First-principles data

NiIrP$_{6}$(100) (Pn-3, cubic)
functional: r2SCAN meta-GGA
work function Φ: 5.3 eV